KV$_2$O$_{13}$I$_3$ (Ima2), at the r²SCAN equilibrium geometry by G0W0 from r2SCAN, plus r2SCAN's shift by spin-orbit coupling -> theoretical direct band gap 3.09 eV
VKRb$_2$I$_6$ (R$\bar{3}$) by r2SCAN+SOC -> magnetocrystalline anisotropy coefficient -0.18 MJ/m³, magneto-crystalline anisotropy energy E$_{MCA}$ -0.47 meV per magnetic atom
spodumene (AlLiSi$_2$O$_6$), evaluated at temperature T = 300 K by r²SCAN -> percentage contribution of four-phonon processes to the scattering of heat-carrying phonons 18
In$_4$PdTi$_5$ (P4/mmm) by r²SCAN -> convex hull distance ΔE$_{hull}$ 14 meV atom⁻¹, density of states at the Fermi level 0.47 per eV per atom, unrenormalized Sommerfeld coefficient γ$_0$ 11.0 mJ/(mol K²)
C14 HfAl2 (P63/mmc) by HSE06+SOC -> thermopower of the undoped material at 300 K assuming DOS-proportional scattering -7 uV/K
Li2MgPaS4 (I-4m2) by r²SCAN -> theoretical E$_{gap}$ 0.49 eV
AuKTe$_2$ (P4/mbm) by r2SCAN+rVV10 -> electric field gradient V$_{zz}$ at Au 26.5 ×10²¹ V/m², asymmetry parameter η of the Au EFG tensor 0.29
RhRb$_4$O$_4$ (I4/m) by r2SCAN+SOC -> Rh orbital moment for magnetization along [0.01 0 1] -0.003 Bohr magnetons, O orbital moment for magnetization along [0.01 0 1] 0.010 Bohr magnetons, Rh orbital moment for magnetization along [0.39 1 0] 0.087 Bohr magnetons, O orbital moment for magnetization along [0.39 1 0] 0.001 Bohr magnetons
ZnPdY$_3$ (Fmmm) by r²SCAN -> electric field gradient V$_{zz}$ at Pd 6.57 ×10²¹ V/m², asymmetry parameter η of the Pd EFG tensor 0.73, magnitude of the Pd quadrupole coupling constant 105 MHz, highest ν$_{NQR}$(Pd) 29.0 MHz, electric field gradient V$_{zz}$ at Zn -0.16 ×10²¹ V/m², asymmetry parameter η of the Zn EFG tensor 1
La2Au3Ga4Al (P-4m2) by r²SCAN -> modulus of rigidity (G) 32.0 GPa, Young's modulus 86.6 GPa, universal anisotropic index 0.51
InS (R3m) by r2SCAN+SOC -> intrinsic carrier density at 600 K 1.2e+14 cm⁻³
Na3VOS3 (Cmc21), at 300 K by r²SCAN -> lattice thermal conductivity along the a axis 1.4 W/(m·K), LTC along the c-axis 1.8 W/(m·K)